DFT results

PBEsol gives the (11-20) surface of RuTlTeO6 (P312) (10.5 Å film) a net magnetic moment μ of 0.00 μB/atom.